crystal & method & remark & lowest hopping diffusion barrier [eV] \\
\hline
a single Nb adatom on bare RuAl(110) & r2SCAN+rVV10 & this method missed its lab check on barriers; the program warned about an electronic state; the slab's magnetism may be an artefact & 1.394 \\
a single Ag adatom on W(110) under 1.5% of biaxial compression & RPBE & not checked against measurements & 0.157 \\